Relaxed structures from a DFT study of B on Al's site at the As core of the 30° Shockley partial in AlAs (F-43m)

They can include metastable forms and reference structures, such as a clean host or a free molecule. Learned potentials proposed many of the starting structures, and made any amorphous part.

The defect in the dipole's cell (Al287As288B, charge -2), relaxed in r2SCAN:
576
Lattice="21.4726 -19.6914 0.9582 20.3661 19.6914 -0.876 0 0 16.0645" pbc="T T T"
As 12.513 9.41 -0.387
Al 14.848 10.223 -0.262
Al 28.778 10.264 -0.306
As 17.211 6.136 -0.217
As 24.19 6.137 -0.18
Al 19.536 6.952 -0.18
Al 26.501 6.96 -0.232
As 19.52 9.413 -0.189
As 26.473 9.416 -0.228
Al 21.842 10.239 -0.179
As 14.88 12.689 -0.231
Al 17.213 13.507 -0.152
Al 24.18 13.539 -0.157
As 21.859 12.701 -0.136
As 17.278 15.967 -0.06
As 24.234 16.005 -0.063
Al 15.181 0.391 0.027
Al 19.612 16.804 -0.033
As 12.916 -0.44 0.09
Al 26.908 -2.866 0.211
Al 12.981 -2.885 0.275
As 31.694 -3.601 0.365
Al 10.73 -6.186 0.514
Al 31.673 -6.089 0.467
As 8.411 -6.988 0.613
As 10.706 -3.752 0.577
Al 6.186 -2.802 0.812
Al 34.05 -2.821 0.825
As 41.262 -0.423 1.066
Al 4.079 0.424 1.058
Al 38.971 0.411 1.129
As 34.215 -0.376 1.225
As 6.417 -0.321 1.196
As 4.226 2.886 1.214
Al 6.597 3.607 1.304
As 6.663 6.09 1.393
Al 34.544 3.751 1.475
As 34.583 6.2 1.511
Al 8.998 6.903 1.541
As 11.356 2.749 1.615
As 32.235 3.023 1.632
Al 11.342 10.249 1.599
As 13.678 6.086 1.688
Al 29.953 7.013 1.658
As 29.939 9.455 1.681
Al 13.703 3.605 1.755
Al 27.721 3.684 1.823
As 20.707 6.132 1.833
As 27.661 6.145 1.769
Al 16.011 6.925 1.776
Al 23.023 6.949 1.828
As 16.012 9.393 1.758
As 22.992 9.404 1.824
Al 18.342 10.218 1.817
Al 25.306 10.22 1.789
As 25.297 12.67 1.834
As 30.081 -0.43 1.913
Al 11.402 0.283 1.932
As 18.461 2.859 1.867
As 25.419 2.858 1.885
Al 20.773 3.675 1.887
As 18.365 12.681 1.857
Al 20.691 13.509 1.879
As 16.362 -0.432 2.03
As 23.255 -0.425 2.023
Al 18.636 0.405 2.013
Al 25.559 0.4 1.993
As 20.739 15.968 1.968
Al 23.06 16.812 1.952
As 18.754 -16.816 2.209
Al 21.072 -15.988 2.17
As 21.141 -13.526 2.244
Al 21.139 -6.151 2.238
As 21.082 -3.694 2.162
Al 16.448 -2.886 2.176
Al 23.397 -2.88 2.168
Al 16.527 -12.69 2.305
Al 23.467 -12.708 2.252
As 16.532 -10.236 2.327
As 23.491 -10.246 2.276
Al 18.845 -9.422 2.278
Al 25.825 -9.445 2.323
As 18.824 -6.966 2.255
As 25.815 -6.98 2.288
Al 14.197 -6.176 2.329
As 14.162 -3.729 2.26
As 28.099 -3.694 2.261
Al 30.422 -2.834 2.3
Al 32.214 0.67 2.3
Al 11.905 -9.474 2.445
Al 28.143 -6.155 2.358
As 30.494 -10.299 2.459
As 11.909 -7.044 2.461
As 32.84 -6.957 2.506
Al 7.245 -6.228 2.643
Al 9.51 -2.971 2.623
Al 35.183 -6.166 2.724
As 7.235 -3.799 2.743
As 35.241 -3.703 2.815
Al 37.596 -2.889 2.914
As 2.804 -0.417 2.968
Al 0.529 0.424 3.025
As 37.816 -0.433 3.119
B 7.387 0.348 3.063
As 9.308 -0.538 3.235
Al 35.516 0.372 3.219
As 7.71 2.537 3.269
As 35.66 2.856 3.445
Al 33.432 7.002 3.544
Al 10.102 3.458 3.577
As 10.141 5.985 3.567
As 12.498 9.377 3.626
Al 31.141 3.828 3.674
As 31.101 6.261 3.665
Al 12.475 6.884 3.671
Al 28.778 10.238 3.713
As 14.943 2.833 3.791
As 28.886 2.86 3.821
As 17.208 6.125 3.795
As 24.189 6.133 3.834
Al 19.532 6.944 3.834
Al 26.5 6.957 3.783
As 19.515 9.405 3.826
As 26.469 9.41 3.787
Al 14.833 10.211 3.753
Al 21.837 10.229 3.837
As 14.865 12.683 3.785
As 12.844 -0.469 3.94
As 21.945 2.855 3.906
Al 17.263 3.664 3.853
Al 24.252 3.676 3.886
As 21.847 12.689 3.877
Al 17.2 13.502 3.867
Al 24.166 13.521 3.854
As 24.203 15.982 3.934
As 19.792 -0.421 4.037
As 26.689 -0.424 4.036
Al 15.125 0.374 3.975
Al 22.089 0.399 4.022
Al 28.992 0.382 3.957
As 17.258 15.965 3.965
Al 19.592 16.802 3.988
As 22.211 -16.807 4.175
Al 17.597 -15.995 4.232
Al 24.546 -15.981 4.184
As 17.611 -3.699 4.195
As 24.577 -3.702 4.201
Al 19.912 -2.876 4.162
Al 26.898 -2.873 4.236
As 17.666 -13.53 4.3
As 24.623 -13.521 4.262
Al 19.982 -12.708 4.261
Al 26.971 -12.741 4.335
As 27 -10.267 4.344
As 20.001 -10.246 4.286
Al 15.374 -9.427 4.349
Al 22.322 -9.429 4.281
As 15.358 -6.978 4.335
As 22.307 -6.97 4.256
Al 17.663 -6.152 4.267
Al 24.633 -6.161 4.281
Al 12.992 -2.905 4.256
As 13.067 -10.25 4.446
Al 29.333 -9.443 4.442
As 29.346 -6.96 4.389
As 31.707 -3.594 4.377
Al 10.742 -6.279 4.48
Al 31.676 -6.087 4.48
As 10.755 -3.866 4.492
As 8.406 -7.014 4.632
Al 6.144 -2.838 4.731
As 6.288 -0.339 4.749
Al 34.086 -2.854 4.829
Al 32.282 0.669 4.89
Al 3.987 0.44 4.95
As 41.212 -0.423 5.103
Al 38.918 0.409 5.172
As 4.225 2.884 5.23
As 34.42 -0.445 5.264
Al 6.616 3.57 5.272
As 6.664 6.065 5.37
Al 34.565 3.757 5.479
As 34.591 6.204 5.535
Al 8.999 6.888 5.541
As 11.425 2.784 5.644
Al 11.341 10.244 5.609
As 32.276 3.001 5.655
As 13.696 6.118 5.703
Al 29.949 7.022 5.694
As 29.938 9.461 5.712
As 9.557 -0.609 5.8
Al 13.743 3.652 5.766
Al 27.713 3.689 5.814
As 20.708 6.131 5.848
As 27.658 6.148 5.785
Al 16.026 6.94 5.788
Al 23.025 6.95 5.843
As 16.019 9.403 5.77
As 22.997 9.408 5.839
Al 18.348 10.222 5.831
Al 25.312 10.23 5.804
As 25.307 12.685 5.844
As 18.455 2.858 5.883
As 25.411 2.859 5.899
Al 20.771 3.672 5.903
As 18.368 12.682 5.869
Al 20.692 13.509 5.892
As 16.3 -0.422 6.02
As 30.275 -0.365 5.956
Al 11.78 0.357 5.972
Al 18.597 0.401 6.017
Al 25.528 0.401 6.025
As 20.744 15.968 5.978
Al 23.066 16.809 5.96
As 23.234 -0.427 6.052
As 18.738 -16.817 6.228
Al 21.058 -15.986 6.192
As 21.077 -3.694 6.188
Al 16.434 -2.875 6.19
Al 23.392 -2.881 6.19
As 21.136 -13.524 6.264
Al 16.532 -12.686 6.325
Al 23.462 -12.704 6.271
As 23.492 -10.242 6.293
Al 18.845 -9.42 6.3
Al 25.826 -9.439 6.337
As 18.823 -6.964 6.281
As 25.823 -6.972 6.303
Al 14.187 -6.165 6.344
Al 21.137 -6.151 6.259
As 14.147 -3.714 6.272
As 28.124 -3.673 6.274
Al 30.452 -2.798 6.313
As 16.532 -10.232 6.353
Al 28.153 -6.141 6.371
As 30.494 -10.311 6.466
Al 11.902 -9.462 6.474
As 11.897 -7.029 6.486
As 32.837 -6.961 6.52
Al 9.576 -2.998 6.455
Al 7.246 -6.165 6.645
Al 35.179 -6.168 6.749
As 7.247 -3.713 6.716
As 35.228 -3.703 6.856
Al 37.581 -2.883 6.943
As 2.847 -0.419 6.949
Al 7.521 0.361 6.868
Al 0.562 0.416 7.022
As 37.768 -0.423 7.182
Al 35.469 0.434 7.308
As 7.826 2.795 7.303
As 35.66 2.894 7.476
Al 10.199 3.563 7.607
As 10.181 6.058 7.582
Al 33.428 7.006 7.566
As 12.514 9.409 7.642
Al 31.12 3.766 7.669
As 31.11 6.216 7.677
Al 12.506 6.928 7.69
Al 28.772 10.277 7.724
As 14.95 2.855 7.813
As 28.853 2.886 7.829
As 17.213 6.136 7.812
Al 26.5 6.962 7.801
As 19.517 9.409 7.842
As 26.472 9.419 7.803
Al 14.85 10.223 7.77
As 14.88 12.689 7.801
Al 29.028 0.435 7.91
As 21.944 2.856 7.925
Al 17.269 3.675 7.872
Al 24.254 3.679 7.904
As 24.189 6.137 7.852
Al 19.537 6.949 7.85
Al 21.839 10.231 7.852
As 21.847 12.689 7.892
Al 17.214 13.507 7.882
Al 24.165 13.519 7.867
As 24.204 15.974 7.944
As 26.727 -0.414 8.024
Al 15.135 0.398 8.015
Al 22.063 0.399 8.043
As 17.279 15.967 7.975
Al 19.615 16.803 8.006
As 12.857 -0.437 8.061
As 19.757 -0.417 8.051
As 22.216 -16.813 8.185
Al 24.549 -15.984 8.202
As 17.59 -3.689 8.215
As 24.585 -3.696 8.215
Al 19.896 -2.872 8.181
Al 26.908 -2.865 8.245
Al 17.604 -15.988 8.258
As 17.669 -13.524 8.321
As 24.626 -13.524 8.275
Al 26.978 -12.757 8.329
Al 19.985 -12.704 8.282
As 27.002 -10.278 8.348
As 20.005 -10.243 8.304
Al 22.326 -9.427 8.299
As 22.312 -6.967 8.273
Al 24.638 -6.156 8.296
Al 17.649 -6.145 8.286
Al 12.971 -2.889 8.267
Al 15.365 -9.418 8.37
Al 29.334 -9.448 8.45
As 15.34 -6.964 8.358
As 29.345 -6.965 8.402
As 31.695 -3.603 8.396
As 13.054 -10.236 8.48
Al 10.726 -6.19 8.486
Al 31.673 -6.092 8.496
As 10.705 -3.76 8.479
As 8.401 -6.97 8.636
Al 6.148 -2.858 8.771
Al 34.052 -2.823 8.859
As 6.249 -0.399 8.873
Al 3.984 0.424 8.975
As 41.276 -0.425 9.119
Al 38.981 0.407 9.174
As 4.249 2.879 9.234
As 34.22 -0.379 9.265
Al 6.629 3.636 9.305
As 6.666 6.115 9.393
Al 34.545 3.754 9.515
As 34.585 6.204 9.557
Al 9.009 6.916 9.56
Al 11.349 10.258 9.628
As 11.434 2.808 9.679
As 32.237 3.023 9.668
As 13.706 6.132 9.723
Al 29.952 7.034 9.693
As 29.933 9.483 9.717
As 9.46 -0.552 9.785
Al 13.746 3.664 9.793
As 27.663 6.155 9.803
Al 16.034 6.949 9.808
As 16.026 9.413 9.79
Al 18.355 10.23 9.849
Al 25.314 10.239 9.82
As 30.085 -0.43 9.945
As 18.453 2.862 9.903
As 25.419 2.862 9.918
Al 20.769 3.676 9.921
Al 27.722 3.692 9.856
As 20.709 6.135 9.866
Al 23.025 6.955 9.86
As 22.999 9.412 9.856
As 18.376 12.692 9.89
As 25.311 12.692 9.86
Al 20.702 13.516 9.912
Al 18.581 0.405 10.045
Al 25.557 0.403 10.026
As 20.762 15.975 10.001
Al 23.091 16.814 9.983
As 16.277 -0.411 10.068
As 23.251 -0.423 10.056
Al 11.637 0.357 10.052
As 18.755 -16.819 10.243
Al 21.072 -15.99 10.207
As 21.078 -3.691 10.199
Al 16.411 -2.865 10.213
Al 23.395 -2.879 10.203
As 21.145 -13.528 10.278
Al 16.528 -12.686 10.343
Al 23.47 -12.708 10.287
As 23.494 -10.247 10.308
Al 18.845 -9.419 10.315
Al 25.828 -9.446 10.345
As 18.822 -6.962 10.293
As 25.818 -6.982 10.316
Al 21.138 -6.149 10.273
As 14.112 -3.685 10.302
As 28.101 -3.695 10.292
Al 30.423 -2.834 10.331
Al 32.218 0.67 10.334
As 16.531 -10.231 10.366
Al 28.145 -6.156 10.386
Al 14.166 -6.137 10.366
As 30.5 -10.289 10.483
Al 11.883 -9.4 10.494
As 11.856 -6.947 10.517
As 32.844 -6.95 10.537
Al 9.547 -2.845 10.48
Al 7.25 -6.156 10.669
As 7.263 -3.718 10.747
Al 35.189 -6.161 10.757
As 35.248 -3.699 10.849
Al 7.563 0.378 10.92
Al 37.606 -2.888 10.952
As 2.889 -0.414 11.012
Al 0.591 0.413 11.069
As 37.833 -0.433 11.166
Al 35.529 0.369 11.257
As 7.81 2.828 11.328
As 35.666 2.852 11.478
Al 10.184 3.589 11.618
As 10.182 6.08 11.602
Al 33.425 7.03 11.576
Al 31.142 3.836 11.705
As 31.1 6.271 11.695
Al 12.51 6.936 11.708
As 12.518 9.417 11.66
Al 28.778 10.288 11.746
As 14.948 2.86 11.838
As 17.215 6.137 11.831
Al 26.503 6.975 11.816
As 26.475 9.432 11.82
Al 14.852 10.234 11.787
As 14.879 12.702 11.82
As 21.944 2.859 11.939
As 28.888 2.865 11.852
Al 17.269 3.675 11.895
Al 24.251 3.682 11.918
As 24.193 6.142 11.868
Al 19.539 6.952 11.868
As 19.523 9.413 11.859
Al 21.844 10.236 11.87
As 21.86 12.696 11.911
Al 17.215 13.514 11.901
Al 24.179 13.529 11.887
Al 22.075 0.401 12.048
Al 28.995 0.384 11.987
As 17.28 15.975 12.001
As 24.232 15.987 11.972
Al 19.62 16.809 12.026
As 12.785 -0.416 12.128
As 19.772 -0.416 12.058
As 26.692 -0.423 12.064
Al 15.086 0.404 12.065
As 22.23 -16.813 12.201
Al 24.566 -15.99 12.207
As 17.589 -3.688 12.223
As 24.58 -3.705 12.231
Al 19.896 -2.872 12.192
Al 17.603 -15.998 12.266
As 17.673 -13.533 12.332
As 24.634 -13.526 12.292
Al 19.989 -12.71 12.295
Al 26.975 -12.726 12.35
As 20.007 -10.248 12.317
Al 22.328 -9.43 12.313
As 22.312 -6.971 12.287
Al 24.638 -6.165 12.312
Al 17.65 -6.143 12.297
Al 12.936 -2.862 12.312
Al 26.9 -2.873 12.267
As 27.003 -10.255 12.367
Al 15.367 -9.409 12.38
As 15.34 -6.958 12.363
As 29.349 -6.953 12.419
As 31.709 -3.591 12.408
As 13.052 -10.212 12.479
Al 29.337 -9.434 12.468
Al 10.69 -6.088 12.537
Al 31.679 -6.083 12.511
As 10.631 -3.626 12.558
As 8.396 -6.953 12.669
Al 6.188 -2.856 12.807
Al 34.087 -2.853 12.861
Al 32.281 0.67 12.922
As 6.409 -0.403 12.993
Al 4.105 0.416 13.021
As 41.27 -0.419 13.153
Al 38.959 0.407 13.211
As 34.418 -0.444 13.294
As 4.258 2.881 13.25
Al 6.613 3.676 13.313
As 6.663 6.144 13.41
Al 34.566 3.757 13.504
As 34.593 6.205 13.553
Al 9.007 6.932 13.577
Al 11.349 10.262 13.645
As 11.4 2.8 13.694
As 32.277 3.003 13.683
As 13.699 6.123 13.742
Al 29.95 7.035 13.721
As 29.936 9.478 13.735
Al 13.727 3.651 13.812
Al 27.714 3.694 13.844
As 27.66 6.156 13.814
Al 16.028 6.945 13.824
As 16.025 9.41 13.805
Al 25.319 10.246 13.841
As 18.458 2.862 13.921
As 25.413 2.861 13.929
Al 20.773 3.677 13.939
As 20.711 6.137 13.883
Al 23.028 6.958 13.877
As 23.003 9.417 13.874
Al 18.354 10.229 13.864
As 18.38 12.691 13.904
As 25.32 12.704 13.886
Al 20.707 13.52 13.927
As 30.274 -0.364 13.988
As 20.775 15.98 14.017
Al 23.106 16.823 14.004
As 16.305 -0.418 14.067
As 23.235 -0.427 14.073
Al 18.601 0.404 14.051
Al 25.53 0.402 14.051
Al 21.074 -15.994 14.22
As 21.077 -3.695 14.21
Al 16.415 -2.872 14.225
Al 23.392 -2.882 14.217
Al 11.617 0.362 14.165
As 18.752 -16.819 14.259
As 21.147 -13.53 14.295
Al 23.474 -12.709 14.302
As 23.498 -10.246 14.325
Al 18.847 -9.42 14.326
As 18.824 -6.965 14.301
As 25.826 -6.975 14.336
Al 21.138 -6.151 14.286
As 14.118 -3.698 14.31
As 28.125 -3.673 14.306
Al 30.453 -2.797 14.344
Al 16.534 -12.685 14.35
As 16.534 -10.232 14.373
Al 25.832 -9.444 14.372
Al 14.173 -6.146 14.378
Al 28.155 -6.141 14.404
As 30.499 -10.278 14.501
Al 11.885 -9.401 14.498
As 11.86 -6.948 14.514
As 32.842 -6.947 14.555
Al 7.257 -6.133 14.708
Al 9.575 -2.822 14.695
Al 35.185 -6.16 14.783
As 7.274 -3.68 14.816
As 35.232 -3.697 14.888
Al 37.587 -2.88 14.972
As 2.958 -0.407 15.042
Al 0.637 0.411 15.081
Al 7.516 0.417 15.127
As 37.77 -0.42 15.203
Al 35.47 0.436 15.333
As 7.767 2.872 15.34
As 9.7 -0.492 15.371
As 35.662 2.896 15.502
Al 10.147 3.592 15.628
As 10.17 6.082 15.617
Al 33.428 6.999 15.579
Al 31.118 3.764 15.696
As 31.11 6.214 15.699
Al 12.499 6.928 15.724
Al 29.026 0.434 15.94
As 14.948 2.843 15.85
As 28.852 2.885 15.858
Al 17.264 3.675 15.909
Al 24.258 3.679 15.936
As 21.949 2.856 15.956
As 19.78 -0.42 16.073
As 26.725 -0.415 16.053
Al 22.078 0.398 16.068
As 22.23 -16.814 16.217
Al 24.562 -15.992 16.221
As 17.6 -3.698 16.23
As 24.585 -3.697 16.244
Al 19.904 -2.875 16.206
Al 17.608 -15.988 16.284
As 17.671 -13.524 16.347
As 24.634 -13.53 16.31
Al 19.988 -12.705 16.308
As 20.006 -10.244 16.331
Al 22.327 -9.428 16.328
As 22.313 -6.968 16.301
Al 17.655 -6.152 16.308
Al 24.639 -6.158 16.327
Al 26.98 -12.749 16.388
As 27.003 -10.272 16.396
Al 15.369 -9.426 16.39
As 15.348 -6.976 16.37
As 29.344 -6.96 16.439
As 13.057 -10.244 16.474
Al 29.334 -9.442 16.491
